Calculated properties

orthorhombic magnesium phosphide MgP₂ in Pna2₁; r2SCAN meta-GGA; ratio of bulk to shear moduli (K/G): 2.37; longitudinal sound velocity: 6.66 km/s; speed of sound (transverse waves): 3.46 km/s; mean sound velocity vm: 3.88 km/s; Debye temperature θD: 405 K; minimum lattice thermal conductivity: 0.93 W/m·K